Simulation summary

At the PBEsol level, SrAuSi (P-3m1, no. 164) shows a density of states N(E) averaged over approximately E_F ± 0.4 eV of 0.630 states/eV per atom.

At the r²SCAN level, Nb substituting for Zr in Sc3ZrSn2N2 (P3m1) (1 in 4) shows a density of states N(E) averaged over approximately E_F ± 0.4 eV of 0.368 states/eV per atom.